Relaxed structures from a DFT study of these cases:
- the reaction Ni* + Cl* + H(Me2amd)(g) → Ni(Me2amd)* + HCl(g) (Me2amd = N,N'-dimethylacetamidinate) at the added Ni atom (originally bonded to 4 Cl) on NiCl2(10-14) with one added NiCl2 unit
- the reaction Ni(Me2amd)* + Cl* → NiCl(Me2amd)(g) (Me2amd = N,N'-dimethylacetamidinate) at the added Ni atom (originally bonded to 4 Cl) on NiCl2(10-14) with one added NiCl2 unit
- the reaction Ni* + 2 Cl* → NiCl2(g) at the added Ni atom (originally bonded to 4 Cl) on NiCl2(10-14) with one added NiCl2 unit
- the reaction Ni* + 2 Cl* + H(Me2amd)(g) → NiCl(Me2amd)(g) + HCl(g) (Me2amd = N,N'-dimethylacetamidinate) at the added Ni atom (originally bonded to 4 Cl) on NiCl2(10-14) with one added NiCl2 unit
- the etch reaction NiCl2(s) + H(Me2amd)(g) → NiCl(Me2amd)(g) + HCl(g) (Me2amd = N,N'-dimethylacetamidinate) of bulk NiCl2 (R-3m)
- the added Ni atom (originally bonded to 4 Cl) carrying 1 Me2amd (the surface has 1 Cl fewer; Me2amd = N,N'-dimethylacetamidinate) on NiCl2(10-14) with one added NiCl2 unit

They can include metastable forms and reference structures, such as a clean host or a free molecule. Learned potentials proposed many of the starting structures, and made any amorphous part.

A slab (C4Cl49H9N2Ni25, net moment 50 μB), relaxed in r2SCAN+rVV10 with the first 18 atoms held:
89
Lattice="12.4831 0 0 -4.6805 11.5724 0 0 0 30" pbc="T T F"
Cl 9.55 1.821 6
Cl 6.689 3.749 6
Cl 3.828 5.678 6
Cl 0.968 7.607 6
Cl -1.893 9.536 6
Cl 7.73 11.464 6
Cl 4.924 1.132 6.312
Cl 2.064 3.06 6.312
Cl -0.797 4.989 6.312
Cl 8.825 6.918 6.312
Cl 5.965 8.847 6.312
Cl 3.104 10.775 6.312
Ni 7.295 1.563 6.384
Ni 4.435 3.492 6.384
Ni 1.574 5.42 6.384
Ni -1.287 7.349 6.384
Ni 8.336 9.278 6.384
Ni 5.475 11.207 6.384
Cl 2.521 0.641 8.745
Ni 4.869 1.048 8.714
Cl 7.225 1.462 8.703
Ni 1.999 2.969 8.717
Cl 4.361 3.384 8.701
Ni -0.866 4.892 8.73
Cl 1.496 5.307 8.7
Ni 8.765 6.818 8.728
Cl -1.363 7.235 8.702
Cl 3.55 8.367 8.738
Ni 5.906 8.755 8.712
Cl 8.262 9.164 8.699
Cl 0.695 10.289 8.746
Ni 3.047 10.696 8.713
Cl 5.404 11.1 8.7
Cl -0.351 2.567 8.764
Cl 9.272 4.492 8.785
Cl 6.417 6.423 8.753
Cl 0.142 0.153 11.144
Ni 2.481 0.577 11.131
Cl 4.825 0.974 11.106
Cl 1.967 2.899 11.103
Cl -0.894 4.829 11.122
Cl 3.994 5.979 11.116
Ni 6.368 6.363 11.142
Cl 8.715 6.771 11.121
Ni 3.505 8.307 11.121
Cl 5.852 8.698 11.094
Ni 0.65 10.224 11.13
Cl 2.995 10.627 11.104
Ni -0.388 2.499 11.164
Ni 9.225 4.422 11.194
Cl 1.143 7.885 11.159
Cl -1.702 9.804 11.16
Cl 9.756 2.092 11.264
Cl 6.877 4.049 11.269
Ni 3.896 5.862 13.412
Ni 0.056 0.027 13.452
Cl 6.238 6.369 13.549
Ni 1.068 7.78 13.472
Cl 3.422 8.218 13.547
Ni -1.775 9.691 13.472
Cl 2.433 0.47 13.56
Cl -0.361 2.384 13.57
Cl 9.205 4.365 13.569
Cl 0.59 10.136 13.563
Ni 9.758 1.987 13.685
Cl 4.458 3.657 13.654
Ni 6.794 4.045 13.727
Cl 5.621 11.284 13.719
Cl 7.364 1.652 13.757
Cl 1.662 5.594 13.881
Cl -1.175 7.51 13.888
Cl 8.467 9.416 13.876
N 6.892 4.104 15.808
H 8.449 5.497 15.85
H 3.815 1.623 16.048
Ni 7.565 2.199 15.973
Cl 9.752 2.053 16.104
H 6.89 6.175 16.313
C 5.717 3.682 16.405
C 7.527 5.29 16.388
H 4.764 5.595 16.406
N 5.701 2.389 16.527
H 3.662 4.213 16.555
C 4.635 4.608 16.847
C 4.516 1.641 16.889
H 4.798 0.616 17.12
H 7.772 5.121 17.442
H 4.01 2.07 17.758
H 4.646 4.716 17.936

A slab (C4Cl49H9N2Ni25, net moment 50 μB), relaxed in r2SCAN+rVV10 with the first 18 atoms held:
89
Lattice="12.4831 0 0 -4.6805 11.5724 0 0 0 30" pbc="T T F"
Cl 9.55 1.821 6
Cl 6.689 3.749 6
Cl 3.828 5.678 6
Cl 0.968 7.607 6
Cl -1.893 9.536 6
Cl 7.73 11.464 6
Cl 4.924 1.132 6.312
Cl 2.064 3.06 6.312
Cl -0.797 4.989 6.312
Cl 8.825 6.918 6.312
Cl 5.965 8.847 6.312
Cl 3.104 10.775 6.312
Ni 7.295 1.563 6.384
Ni 4.435 3.492 6.384
Ni 1.574 5.42 6.384
Ni -1.287 7.349 6.384
Ni 8.336 9.278 6.384
Ni 5.475 11.207 6.384
Ni 4.863 1.044 8.715
Cl 7.224 1.454 8.705
Ni 2.003 2.975 8.722
Cl 4.364 3.383 8.703
Cl 9.275 4.503 8.745
Ni -0.855 4.902 8.716
Cl 1.506 5.315 8.7
Ni 8.765 6.833 8.716
Cl -1.356 7.246 8.699
Ni 5.907 8.76 8.723
Cl 8.265 9.176 8.7
Ni 3.045 10.687 8.716
Cl 5.403 11.099 8.703
Cl 2.51 0.645 8.76
Cl -0.345 2.574 8.77
Cl 6.414 6.436 8.769
Cl 3.553 8.358 8.76
Cl 0.69 10.285 8.757
Ni 2.468 0.583 11.149
Cl 4.811 0.974 11.103
Cl 1.965 2.913 11.118
Ni 9.235 4.441 11.119
Cl -0.885 4.854 11.096
Cl 8.728 6.79 11.096
Ni 3.515 8.294 11.15
Cl 5.86 8.702 11.119
Ni 0.649 10.221 11.145
Cl 2.996 10.614 11.104
Cl 0.119 0.177 11.187
Cl 9.774 2.107 11.234
Ni -0.387 2.524 11.173
Cl 6.872 4.064 11.233
Cl 4.023 5.961 11.187
Ni 6.386 6.374 11.172
Cl 1.154 7.88 11.189
Cl -1.707 9.809 11.188
Ni 0.037 0.082 13.495
Cl 7.312 1.591 13.476
Cl 9.239 4.446 13.455
Ni 3.962 5.853 13.495
Ni 1.097 7.787 13.506
Ni -1.774 9.723 13.506
Cl 2.421 0.503 13.569
Cl -0.418 2.444 13.605
Cl 6.323 6.314 13.605
Cl 3.46 8.218 13.569
Cl 0.601 10.148 13.567
Ni 9.653 2.085 13.675
Ni 6.894 3.945 13.675
Cl 4.562 3.659 13.853
Cl 1.705 5.601 13.907
Cl -1.16 7.538 13.918
Cl 8.455 9.467 13.906
Cl 5.581 11.389 13.856
Ni 7.325 1.607 15.749
N 9.242 2.402 15.762
N 7.343 3.682 15.762
H 10.611 0.918 16.242
C 8.6 3.497 16.219
H 5.455 4.394 16.243
H 11.257 2.551 16.432
H 6.726 5.606 16.429
C 10.371 1.926 16.57
C 6.479 4.55 16.57
H 10.27 4.385 17.197
H 8.795 5.378 17.199
C 9.186 4.366 17.276
Cl 6.697 0.672 17.539
H 10.111 1.894 17.63
H 6.548 4.3 17.631
H 8.928 3.98 18.267

A slab (C4Cl49H9N2Ni25, net moment 50 μB), relaxed in r2SCAN+rVV10 with the first 18 atoms held:
89
Lattice="12.4831 0 0 -4.6805 11.5724 0 0 0 30" pbc="T T F"
Cl 9.55 1.821 6
Cl 6.689 3.749 6
Cl 3.828 5.678 6
Cl 0.968 7.607 6
Cl -1.893 9.536 6
Cl 7.73 11.464 6
Cl 4.924 1.132 6.312
Cl 2.064 3.06 6.312
Cl -0.797 4.989 6.312
Cl 8.825 6.918 6.312
Cl 5.965 8.847 6.312
Cl 3.104 10.775 6.312
Ni 7.295 1.563 6.384
Ni 4.435 3.492 6.384
Ni 1.574 5.42 6.384
Ni -1.287 7.349 6.384
Ni 8.336 9.278 6.384
Ni 5.475 11.207 6.384
Ni 4.864 1.044 8.715
Cl 7.223 1.455 8.705
Ni 2.004 2.975 8.722
Cl 4.364 3.384 8.703
Cl 9.277 4.501 8.743
Ni -0.854 4.902 8.716
Cl 1.506 5.317 8.7
Ni 8.766 6.832 8.716
Cl -1.356 7.245 8.698
Ni 5.908 8.76 8.722
Cl 8.265 9.175 8.7
Ni 3.046 10.687 8.716
Cl 5.402 11.1 8.703
Cl 2.512 0.643 8.76
Cl -0.342 2.574 8.77
Cl 6.415 6.433 8.771
Cl 3.556 8.357 8.761
Cl 0.693 10.283 8.757
Ni 2.469 0.583 11.15
Cl 4.814 0.972 11.104
Cl 1.968 2.911 11.118
Ni 9.235 4.44 11.118
Cl -0.882 4.853 11.096
Cl 8.732 6.787 11.096
Cl 5.864 8.702 11.118
Ni 0.65 10.221 11.145
Cl 2.999 10.613 11.105
Cl 0.118 0.178 11.189
Cl 9.773 2.108 11.235
Ni -0.386 2.525 11.173
Cl 6.87 4.065 11.236
Cl 4.02 5.963 11.188
Ni 6.386 6.375 11.174
Cl 1.151 7.882 11.189
Ni 3.516 8.293 11.15
Cl -1.708 9.81 11.189
Ni 0.039 0.083 13.497
Cl 7.315 1.591 13.482
Cl 9.241 4.448 13.453
Ni 3.965 5.854 13.497
Ni 1.098 7.788 13.506
Ni -1.775 9.724 13.506
Cl 2.421 0.504 13.569
Cl -0.417 2.446 13.604
Cl 6.325 6.32 13.604
Cl 3.46 8.22 13.57
Cl 0.601 10.149 13.568
Ni 9.655 2.088 13.678
Ni 6.897 3.95 13.678
Cl 4.566 3.662 13.862
Cl 1.706 5.602 13.908
Cl -1.159 7.539 13.917
Cl 8.454 9.468 13.911
Cl 5.583 11.392 13.858
Ni 7.327 1.619 15.757
N 9.245 2.41 15.765
N 7.349 3.693 15.764
C 8.607 3.51 16.217
H 5.463 4.412 16.245
H 10.609 0.924 16.253
H 11.263 2.556 16.426
H 6.739 5.62 16.43
C 10.375 1.936 16.573
C 6.488 4.565 16.571
H 10.282 4.392 17.195
H 8.818 5.402 17.169
C 9.197 4.386 17.265
Cl 6.697 0.72 17.565
H 10.119 1.914 17.634
H 6.557 4.314 17.631
H 8.925 4.02 18.261

A slab (C4Cl49H9N2Ni25, net moment 48 μB), relaxed in r2SCAN+rVV10 with the first 18 atoms held:
89
Lattice="12.4831 0 0 -4.6805 11.5724 0 0 0 30" pbc="T T F"
Cl 9.55 1.821 6
Cl 6.689 3.749 6
Cl 3.828 5.678 6
Cl 0.968 7.607 6
Cl -1.893 9.536 6
Cl 7.73 11.464 6
Cl 4.924 1.132 6.312
Cl 2.064 3.06 6.312
Cl -0.797 4.989 6.312
Cl 8.825 6.918 6.312
Cl 5.965 8.847 6.312
Cl 3.104 10.775 6.312
Ni 7.295 1.563 6.384
Ni 4.435 3.492 6.384
Ni 1.574 5.42 6.384
Ni -1.287 7.349 6.384
Ni 8.336 9.278 6.384
Ni 5.475 11.207 6.384
Ni 4.861 1.045 8.71
Cl 7.228 1.463 8.7
Ni 1.991 2.966 8.729
Cl 4.355 3.383 8.699
Ni -0.861 4.886 8.731
Cl 1.496 5.307 8.703
Cl 6.411 6.441 8.747
Ni 8.767 6.824 8.714
Cl -1.359 7.233 8.7
Cl 3.56 8.366 8.75
Ni 5.912 8.771 8.715
Cl 8.268 9.175 8.701
Cl 0.709 10.29 8.741
Ni 3.057 10.699 8.713
Cl 5.413 11.111 8.703
Cl 2.5 0.643 8.759
Cl -0.355 2.559 8.8
Cl 9.277 4.486 8.769
Ni 2.474 0.582 11.145
Cl 4.836 0.982 11.086
Cl 1.975 2.911 11.119
Cl 6.854 4.052 11.148
Cl -0.906 4.846 11.121
Ni 6.371 6.383 11.13
Cl 8.717 6.778 11.092
Ni 3.519 8.304 11.129
Cl 5.861 8.709 11.107
Cl -1.672 9.812 11.124
Ni 0.673 10.232 11.12
Cl 3.019 10.629 11.105
Ni -0.389 2.511 11.225
Ni 9.227 4.434 11.162
Cl 4.006 5.963 11.171
Cl 1.166 7.881 11.167
Cl 0.12 0.197 11.352
Cl 9.75 2.1 11.352
Ni -1.719 9.68 13.419
Cl 2.587 0.486 13.534
Ni 6.769 3.955 13.456
Cl 9.111 4.485 13.54
Ni 3.944 5.879 13.486
Ni 1.108 7.789 13.482
Cl 0.638 10.13 13.545
Cl -0.378 2.538 13.599
Cl 6.29 6.314 13.555
Cl 3.469 8.232 13.555
Cl 7.318 1.766 13.741
Cl 8.515 9.407 13.693
Ni 0.256 0.132 13.813
Ni 9.612 2.177 13.792
Cl 4.515 3.693 13.911
Cl 1.702 5.612 13.936
Cl -1.135 7.509 13.896
Cl 5.616 11.462 14.339
N 0.38 0.223 15.882
H 2.889 2.101 15.93
Ni 11.21 1.131 15.972
Cl 9.517 2.454 16.163
H 7.632 9.811 16.253
H -0.161 4.183 16.416
C 0.996 1.334 16.499
H -3.141 10.132 16.516
C -4.147 10.544 16.638
H 2.95 0.522 16.702
C 2.452 1.49 16.726
N 0.046 2.156 16.771
C 0.153 3.519 17.224
H 1.177 3.762 17.511
H 2.653 1.979 17.68
H 8.141 10.709 17.702
H -0.52 3.673 18.067

A slab (C4Cl49H9N2Ni25, net moment 48 μB), relaxed in r2SCAN+rVV10 with the first 18 atoms held:
89
Lattice="12.4831 0 0 -4.6805 11.5724 0 0 0 30" pbc="T T F"
Cl 9.55 1.821 6
Cl 6.689 3.749 6
Cl 3.828 5.678 6
Cl 0.968 7.607 6
Cl -1.893 9.536 6
Cl 7.73 11.464 6
Cl 4.924 1.132 6.312
Cl 2.064 3.06 6.312
Cl -0.797 4.989 6.312
Cl 8.825 6.918 6.312
Cl 5.965 8.847 6.312
Cl 3.104 10.775 6.312
Ni 7.295 1.563 6.384
Ni 4.435 3.492 6.384
Ni 1.574 5.42 6.384
Ni -1.287 7.349 6.384
Ni 8.336 9.278 6.384
Ni 5.475 11.207 6.384
Ni 4.866 1.045 8.718
Cl 7.225 1.458 8.702
Ni 1.998 2.968 8.72
Cl 4.359 3.384 8.699
Ni -0.858 4.895 8.729
Cl 1.498 5.311 8.701
Cl 6.416 6.433 8.741
Ni 8.768 6.825 8.717
Cl -1.36 7.241 8.702
Cl 3.559 8.361 8.749
Ni 5.908 8.763 8.714
Cl 8.263 9.172 8.701
Ni 3.05 10.692 8.717
Cl 5.405 11.105 8.703
Cl 2.516 0.637 8.76
Cl -0.351 2.566 8.773
Cl 9.282 4.493 8.769
Cl 0.701 10.287 8.757
Cl 4.828 0.982 11.106
Cl 1.967 2.905 11.104
Cl 6.872 4.028 11.142
Cl -0.898 4.841 11.122
Cl 4.007 5.952 11.149
Ni 6.369 6.357 11.122
Cl 8.713 6.773 11.102
Ni 3.511 8.292 11.133
Cl 5.859 8.692 11.109
Ni 0.663 10.229 11.144
Cl 3.01 10.622 11.109
Cl 0.127 0.149 11.207
Ni 2.481 0.583 11.151
Ni -0.392 2.502 11.172
Ni 9.236 4.433 11.169
Cl 1.156 7.883 11.168
Cl -1.692 9.813 11.185
Cl 9.747 2.103 11.279
Ni 0.1 0.102 13.537
Cl -0.37 2.417 13.547
Ni 6.789 3.908 13.455
Ni 3.932 5.838 13.463
Cl 6.299 6.264 13.529
Ni 1.09 7.782 13.484
Cl 3.457 8.206 13.549
Ni -1.727 9.737 13.502
Cl 2.472 0.519 13.569
Cl 9.141 4.432 13.559
Cl 0.629 10.147 13.559
Ni 9.685 2.107 13.717
Cl 7.371 1.736 13.787
Cl 4.527 3.659 13.854
Cl 1.684 5.595 13.875
Cl -1.157 7.543 13.903
Cl 8.51 9.492 13.935
Cl 5.593 11.31 13.912
H 5.963 8.567 14.976
Cl 9.952 2.123 16.029
C 6.035 8.489 16.056
Ni 5.498 11.534 16.121
H 7.07 8.232 16.305
H 5.378 7.669 16.368
N 5.591 9.729 16.638
C 5.881 10.114 17.868
N 5.515 11.394 17.988
H 6.382 8.232 18.739
H 11.832 0.86 18.862
H 10.256 1.664 18.925
C 6.549 9.293 18.914
H 7.628 9.472 18.897
C 10.755 0.699 18.987
H 6.185 9.557 19.906
H 10.582 0.291 19.988

A slab (C4Cl49H9N2Ni25, net moment 48 μB), relaxed in r2SCAN+rVV10 with the first 18 atoms held:
89
Lattice="12.4831 0 0 -4.6805 11.5724 0 0 0 30" pbc="T T F"
Cl 9.55 1.821 6
Cl 6.689 3.749 6
Cl 3.828 5.678 6
Cl 0.968 7.607 6
Cl -1.893 9.536 6
Cl 7.73 11.464 6
Cl 4.924 1.132 6.312
Cl 2.064 3.06 6.312
Cl -0.797 4.989 6.312
Cl 8.825 6.918 6.312
Cl 5.965 8.847 6.312
Cl 3.104 10.775 6.312
Ni 7.295 1.563 6.384
Ni 4.435 3.492 6.384
Ni 1.574 5.42 6.384
Ni -1.287 7.349 6.384
Ni 8.336 9.278 6.384
Ni 5.475 11.207 6.384
Cl 2.521 0.641 8.744
Ni 4.869 1.048 8.714
Cl 7.226 1.462 8.703
Ni 1.998 2.97 8.716
Cl 4.361 3.384 8.7
Ni -0.863 4.894 8.727
Cl 1.498 5.309 8.701
Ni 8.764 6.821 8.722
Cl -1.362 7.236 8.702
Ni 5.909 8.76 8.72
Cl 8.264 9.167 8.7
Cl 0.7 10.291 8.748
Ni 3.05 10.697 8.717
Cl 5.405 11.104 8.703
Cl -0.354 2.569 8.766
Cl 9.275 4.491 8.768
Cl 6.414 6.43 8.757
Cl 3.557 8.37 8.751
Cl 0.13 0.158 11.149
Ni 2.474 0.575 11.128
Cl 4.825 0.974 11.108
Cl 1.967 2.9 11.1
Cl -0.902 4.832 11.12
Cl 4.005 5.977 11.14
Cl 8.713 6.765 11.109
Ni 3.514 8.307 11.137
Cl 5.862 8.695 11.112
Ni 0.653 10.222 11.132
Cl 2.998 10.632 11.112
Ni -0.392 2.502 11.164
Cl 6.859 4.027 11.187
Ni 9.222 4.422 11.168
Ni 6.37 6.363 11.152
Cl 1.153 7.887 11.16
Cl -1.7 9.803 11.153
Cl 9.743 2.092 11.274
Ni 3.927 5.861 13.446
Ni 0.053 0.04 13.459
Cl 2.425 0.469 13.547
Ni 6.787 3.934 13.543
Cl 9.13 4.393 13.534
Ni 1.082 7.773 13.473
Ni -1.779 9.685 13.465
Cl -0.356 2.414 13.558
Cl 6.285 6.283 13.579
Cl 3.443 8.217 13.554
Cl 0.592 10.134 13.559
Ni 9.769 2.035 13.702
Cl 4.492 3.662 13.7
Cl 5.625 11.333 13.801
Cl 7.347 1.667 13.907
Cl 1.679 5.592 13.868
Cl -1.167 7.508 13.87
Cl 8.462 9.421 13.86
H 4.714 1.203 15.142
Ni 7.499 2.517 15.947
Cl 9.671 2.324 16.023
C 4.64 1.533 16.175
H 3.656 1.998 16.288
N 5.681 2.503 16.429
H 4.703 0.655 16.829
N 7.264 3.383 17.579
C 6.046 2.847 17.657
H 9.051 4.02 18.4
H 4.197 2.604 18.688
C 8.133 3.534 18.721
C 5.265 2.599 18.899
H 8.395 2.578 19.19
H 5.523 1.62 19.313
H 7.654 4.169 19.472
H 5.489 3.35 19.655

A slab (C4Cl49H9N2Ni25, net moment 50 μB), relaxed in r2SCAN+rVV10 with the first 18 atoms held:
89
Lattice="12.4831 0 0 -4.6805 11.5724 0 0 0 30" pbc="T T F"
Cl 9.55 1.821 6
Cl 6.689 3.749 6
Cl 3.828 5.678 6
Cl 0.968 7.607 6
Cl -1.893 9.536 6
Cl 7.73 11.464 6
Cl 4.924 1.132 6.312
Cl 2.064 3.06 6.312
Cl -0.797 4.989 6.312
Cl 8.825 6.918 6.312
Cl 5.965 8.847 6.312
Cl 3.104 10.775 6.312
Ni 7.295 1.563 6.384
Ni 4.435 3.492 6.384
Ni 1.574 5.42 6.384
Ni -1.287 7.349 6.384
Ni 8.336 9.278 6.384
Ni 5.475 11.207 6.384
Ni 4.871 1.049 8.717
Cl 7.225 1.463 8.705
Ni 2 2.971 8.719
Cl 4.363 3.384 8.703
Ni -0.864 4.895 8.731
Cl 1.496 5.31 8.701
Ni 8.766 6.819 8.731
Cl -1.362 7.238 8.704
Cl 3.551 8.368 8.743
Ni 5.906 8.755 8.716
Cl 8.262 9.162 8.703
Ni 3.048 10.696 8.716
Cl 5.405 11.099 8.703
Cl 2.523 0.643 8.752
Cl -0.35 2.57 8.768
Cl 9.273 4.496 8.787
Cl 6.419 6.425 8.757
Cl 0.697 10.291 8.751
Ni 2.482 0.577 11.136
Cl 4.825 0.973 11.112
Cl 1.965 2.902 11.107
Cl -0.894 4.833 11.125
Cl 3.995 5.977 11.123
Ni 6.37 6.363 11.149
Cl 8.716 6.768 11.128
Ni 3.506 8.307 11.126
Cl 5.852 8.695 11.102
Ni 0.652 10.223 11.135
Cl 2.995 10.628 11.11
Cl 0.143 0.155 11.15
Ni -0.387 2.502 11.167
Ni 9.226 4.425 11.2
Cl 1.144 7.884 11.162
Cl -1.699 9.801 11.166
Cl 9.758 2.098 11.268
Cl 6.878 4.05 11.275
Ni 3.894 5.858 13.417
Ni 0.052 0.023 13.456
Ni 1.069 7.78 13.479
Ni -1.775 9.691 13.477
Cl 2.436 0.468 13.563
Cl -0.365 2.383 13.574
Cl 9.212 4.367 13.575
Cl 6.238 6.367 13.559
Cl 3.42 8.218 13.552
Cl 0.592 10.134 13.567
Ni 9.76 1.987 13.692
Cl 4.458 3.654 13.665
Ni 6.795 4.047 13.737
Cl 5.616 11.282 13.725
Cl 7.367 1.659 13.765
Cl 1.659 5.593 13.885
Cl -1.175 7.511 13.891
Cl 8.469 9.413 13.882
N 6.899 4.107 15.817
H 8.469 5.484 15.864
Ni 7.569 2.204 15.985
H 3.813 1.64 16.068
Cl 9.755 2.057 16.114
H 6.913 6.182 16.306
C 5.722 3.69 16.415
C 7.54 5.291 16.395
H 4.776 5.606 16.403
N 5.704 2.398 16.542
H 3.669 4.228 16.557
C 4.643 4.622 16.849
C 4.516 1.655 16.907
H 4.794 0.629 17.138
H 7.772 5.128 17.452
H 4.015 2.087 17.778
H 4.651 4.736 17.937
